NaAlMo2O8 (C2/c) by NEVPT2 → energy of Cr³⁺'s ⁴T2 band 2.12 eV, energy of Cr³⁺'s ⁴T1(F) band 3.16 eV
RbCaAs (P4/nmm), (001) surface by r2SCAN+rVV10 → surface energy 0.26 J/m²